| formula | space group | theory | result |
|---|---|---|---|
| Zn3CdO2S2 | C2, no. 5 | DFT (r2SCAN) | average bond length from S to its 4 closest atoms 2.378 Å |
| Mg2Zn3Se3S2 | Cm | DFT (r2SCAN) | average bond length from S to its 4 closest atoms 2.397 Å |
| Mg2BeHgZn2TeS5 | P1, no. 1 | DFT (r2SCAN) | average bond length from S to its 4 closest atoms 2.403 Å |
| Cd3Zn2Se2S2Te | Imm2, no. 44 | hybrid DFT (HSE06) | average bond length from S to its 4 closest atoms 2.509 Å |
| Ge2SnS4 | C2/m, no. 12 | DFT-PBEsol | average bond length from S to its 4 closest atoms 2.628 Å |
| MgCd3TeS2Se | Pm | DFT (r2SCAN) | average bond length from S to its 4 closest atoms 2.538 Å; average bond length from Te to its 4 closest atoms 2.779 Å |
| Zn6Se2Te3S | P1, no. 1 | DFT-PBEsol | average bond length from S to its 4 closest atoms 2.364 Å |
| Cd3SeSTe | C2221, no. 20 | hybrid DFT (HSE06) | average bond length from S to its 4 closest atoms 2.575 Å |
| Cu2ZnIn2Se3S2 | Cm | DFT (r2SCAN) | average bond length from S to its 4 closest atoms 2.371 Å; average bond length from Se to its 4 closest atoms 2.525 Å |
| Cu6SnWSe4S4 | Imm2, no. 44 | DFT (r2SCAN) | average bond length from S to its 4 closest atoms 2.316 Å |
| Zn6Se2TeS3 | P1, no. 1 | DFT-PBEsol | average bond length from S to its 4 closest atoms 2.340 Å |
| BeCu2GeSe2S2 | C2 | DFT (r2SCAN) | average bond length from S to its 4 closest atoms 2.234 Å; average bond length from Se to its 4 closest atoms 2.370 Å |
| MgZnS2 | Cm, no. 8 | DFT (r2SCAN) | average bond length from S to its 4 closest atoms 2.394 Å |
| Mg2BeHgZn2S6 | C2, no. 5 | DFT (r2SCAN) | average bond length from S to its 4 closest atoms 2.377 Å |
| Mg2Zn2S3O | Cm, no. 8 | DFT (r2SCAN) | average bond length from S to its 4 closest atoms 2.373 Å; average bond length from O to its 4 closest atoms 2.066 Å |
| Cd4Zn2Se3STe2 | C2, no. 5 | hybrid DFT (HSE06) | average bond length from S to its 4 closest atoms 2.495 Å; average bond length from Se to its 4 closest atoms 2.591 Å |